| formula | symmetry | case | theory | remark | result | lab value |
|---|---|---|---|---|---|---|
| In3Al2P3As2 | Cm | +1.5% biaxial strain in the (001) plane, other dimensions held | PBEsol | - | mean nearest-neighbour (NN) spacing 2.466 angstrom; smallest first-neighbour distance of aluminum 2.390 angstrom; distance from aluminum to the furthest atom in its first coordination sphere 2.483 angstrom | - |
| Ba$_{3}$In$_{2}$O$_{6}$ | I4/mmm, no. 139 | -1.2% [001] uniaxial strain | PBE | - | E$_{strain}$ 0.966 meV atom⁻¹; σ (uniaxial, tension positive) -1.423 GPa | - |
| BaSrTiSnO6 | P4/nmm | - | PBE | doubtful | harmonic mean of the directional hole effective masses 1.123 mₑ | - |
| In$_{3}$GaP$_{4}$ | P-43m, no. 215 | biaxial ε$_{∥}$ = -3%, (001) plane | PET-OMat-S (machine-learned potential) | - | E$_{strain}$ 13.48 meV atom⁻¹; average of the two in-plane principal stresses (tension taken as positive) -3.013 GPa | - |
| Pd$_{3}$Cu$_{3}$Sb$_{2}$ | Pmm2, no. 25 | fixed Ag$_{3}$Cu$_{3}$Sb$_{2}$ cell | PBE | - | N(E) within ~0.2 eV of E$_{F}$ 0.433 states/eV per atom | - |
| SnSi$_{2}$CGe$_{2}$ | P3m1, no. 156 | external pressure of 2 GPa | LDA (VWN) | - | N(E) within ~0.2 eV of E$_{F}$ 0.276 states/eV per atom | - |
| hexagonal WO3 | P6/mmm | - | PBE | - | computed smallest direct gap 1.432 eV | WO3 (P21/c): smallest direct gap 3.5 eV (direct optical gap, photoelectrochemical) |
| HfSiCSn | P3m1, no. 156 | - | PET-OMat-S (machine-learned potential) | doubtful: the cell's symmetry or starting geometry may have kept it from a lower structure | enthalpy of formation 0.49 eV per atom | - |